H2S adsorbed on hydroxylated hexagonal La2O3(0001) with 10.0 OH per nm², molecular adsorption, coverage 0.83 nm⁻²
functional: HSE06-D3//r2SCAN+rVV10
remark: not checked against measurements; one of several forms of this termination; the surface is metastable, as it has a lower form; at best metastable, as a reacted form is lower in r2SCAN+rVV10
binding energy to the surface (negative if bound): -0.61 eV

4H-silicon carbide, substitutional Al impurity at the C site, 4H structure, defect on C_h with net charge +1 and 2 unpaired electrons
functional: hybrid DFT (HSE06)
remark: its small supercell probably lowers the symmetry; from a small supercell, whose images affect the defect strongly
nearest-neighbor Al–Si distance: 2.19 angstrom
Al–Si stretching force constant for the nearest Si atom: 17.4 eV/Å²
Al–Si distance (2nd to 4th nearest Si atoms): 2.25 angstrom
Al–Si stretching force constant for the 2nd to 4th nearest Si atoms: 12.1 eV/Å²